(110) Ag4Zn5Al surface [P4/mmm], film thickness 7.9 Å by r2SCAN meta-GGA -> work function 4.33 eV
(101) scheelite-type lutetium orthovanadate surface, film thickness 9.0 Å by HSE06 hybrid DFT -> ionization energy 7.11 eV
(100) Pt3Cu4 surface [I4/mmm], film thickness 4.1 Å by MEAM (force field) -> surface energy 1.74 J/m²
Sc3GaO6 [Cmc21], neutral Ga vacancy (VGa), 40-atom host supercell by r²SCAN+D3(BJ) -> net spin moment of the cell 3 μB, largest spin moment on one atom 0.734 μB
MgTi2CrIr2Al2 [P-4m2] by DFT-LDA -> density of states within about 0.4 eV of the Fermi level 0.502 states/eV per atom, largest spin moment on one atom 1.137 μB
ScCd3InO6 [R3m], Zn incorporated on the In sublattice (ZnIn), 1/4 substitution by r²SCAN+rVV10 -> substitution energy 3.09 eV
ordered Mg0.25Zn0.75La [Pmmm], Hf incorporated on the La sublattice (HfLa) (next to 6 La, 2 Mg and 6 Zn), 1/16 substitution by DFT (PBEsol) -> density of states within about 0.4 eV of the Fermi level 0.929 states/eV per atom
Y3GeTe2 [P-3m1], (11-20) surface, 8.5 Å film by HSE06 hybrid DFT -> calculated band gap 0.00 eV
Sr4SnO6 [R-3c], Bi substituting for Sn, 1 in 4 by HSE06 hybrid DFT -> substitution energy 3.29 eV
Au3Ag3Al2 [P-62m], Cu incorporated on the Au sublattice (CuAu), 1/9 substitution by r2SCAN meta-GGA -> lattice constant a 7.298 Å, lattice constant c 2.884 Å, mean distance from the doped site to its 12 nearest neighbours 2.804 Å, change in volume per atom -1.378 %
MnPd2Ga, thin (100)-oriented layer, ~8 Å thick ({110} of the parent tetragonal lattice), outermost Ga replaced by In by DFT (PBEsol) -> magnetic moment 1.07 μB per atom
(100) Sc2Ti2Ge2N surface [I4/mmm], film thickness 8.0 Å by DFT (PBEsol) -> work function 3.50 eV
(100) Ti2Ga3 surface [P4/m], film thickness 15.5 Å by r²SCAN+SOC (remark: doubtful: it includes the strain energy of another functional's geometry) -> surface energy 1.66 J/m²
PtPd4Bi, thin (010)-oriented layer, thickness: approx. 8 Å, indexing: ordered cell, substitution: Au for outermost Pd by r2SCAN meta-GGA -> density of states within about 0.2 eV of the Fermi level 0.566 states/eV per atom
FeAsO4 [Pmn21], (100) surface, 5.8 Å film by DFT (PBEsol) (remark: not the ground state; doubtful: the gap is so narrow that the bands may be crossed or inverted) -> calculated band gap 0.11 eV
NiLi6 [C2/m] by PBEsol+DMFT -> largest lasting moment of a d shell in the paramagnet 0.078 μB, largest instantaneous moment of a d shell 0.871 μB, mass enhancement of the quasiparticles 1.135